{"formula": "Si0.5Ge0.5(100), with OH on each dimer's Si and H on its Ge, on alternate sides of the row versus methylated amorphous SiO2 (a model of SiOCH), with 2.8 Si-CH3 and 1.4 OH per nm²", "case": "initial uptake of bis(ethylcyclopentadienyl)ruthenium with no inhibitor, precursor at 10 Pa", "xc": "transition-state theory on HSE06-D3(BJ)//r2SCAN+rVV10 (no better than guessing on published processes)", "remark": "r2SCAN+rVV10 missed its lab check on sticking probabilities; first steps on ideal surfaces, not a film's selectivity; one patch of a glass that a learned potential made; the slab may have a lower form; this approach missed its lab check on selectivity; uptake on SiOCH may be too high; uptake on hydroxylated SiGe may be too high", "log10 of the adsorption rate ratio hydroxylated SiGe/SiOCH at 250 °C": 1.4, "log10 of the adsorption rate ratio hydroxylated SiGe/SiOCH at 350 °C": 0.5}